DFT results

At the HISS level, V_O with added N near the a-HfO₂/a-InGa₃Zn₂O₈ interface (6.3 Å from interface 1 on the amorphous InGa₃Zn₂O₈ side) (remark: one site in one model; a nearby site is lower; a lower state of another sort isn't counted; a lower structure may be missing; not checked against measurements) shows a binding energy of N relative to a free N atom (positive if bound), Fermi level at the VBM of amorphous InGa₃Zn₂O₈ of 1.01 eV and an energy released on binding a free N atom, with the Fermi level at mid-gap of amorphous InGa₃Zn₂O₈ of 2.91 eV. According to HSE06 hybrid DFT, missing O atom with N added, near the boundary of amorphous SiO₂ on amorphous InGaZnO₄ (model 2) (6.6 Å from interface 1 on the amorphous InGaZnO₄ side) (remark: one site in one model; a nearby site is lower; a lower state of another sort isn't counted; a lower structure may be missing; includes a wider rearrangement of the stack; an unsure charge correction; not checked against measurements) has a binding energy of N relative to a free N atom (positive if bound), Fermi level at the VBM of amorphous InGaZnO₄ of 7.86 eV and an energy released on binding a free N atom, with the Fermi level at mid-gap of amorphous InGaZnO₄ of 5.24 eV. According to HSE06 hybrid DFT, V_O with added N near the a-Al₂O₃/a-InGaZnO₄ interface (5.1 Å from interface 2 on the amorphous Al₂O₃ side) (remark: one site in one model; includes a wider rearrangement of the stack; a lower structure may be missing; not checked against measurements) has an energy required to remove the N atom to a free neutral atom at fixed defect charge +2 of 1.58 eV and an energy released on binding a free N atom, with the Fermi level at the conduction-band minimum of amorphous InGaZnO₄ of 2.45 eV.